First-principles data

[r2SCAN] YRh2Ga2, (100)-oriented slab, roughly 8 angstroms thick, using the ordered phase's crystallographic axes, outermost gallium atoms replaced by zinc: WF = 4.16 eV
[r2SCAN+SOC] YbIr, (110)-oriented slab, approximately 12 Å thick, with Co on the outermost Ir sites (remark: 4f moments left out): net spin moment = 0.41 μB/atom
[optB86b-vdW] Cr5MnSi2 (P-4m2), neutral Si-on-Cr antisite (site 2 of 2), 32-atom cell: DOS within ~0.4 eV of EF = 0.797 states/eV per atom
[r2SCAN+D3(BJ)] trigonal In2Al4As3Sb3 (P3m1): theoretical maximum gap around the Fermi energy = 0.260 eV, theoretical energy separation between the highest filled and lowest empty states = 0.260 eV
[MEAM (force field)] tetragonal Fe4Co4Ni5 (I4/m), (100) facet, thickness t = 4.5 Å: E_surf = 2.25 J m-2
[r2SCAN] KLi2Sb, (010) film, about 14 Å thick (on the ordered crystal's own axes), with Ag for the outermost Li: ionisation energy = 3.63 eV
[PBEsol] rhombohedral CdHg3Se2Te2 (R3m), (11-20) facet, thickness t = 6.7 Å: E_vac − E_CBM = 4.27 eV
[r2SCAN] SnGe (Cm), As substituting for Ge (next to 2 Ge and 2 Sn), 1 in 18: substitutional energy = 0.18 eV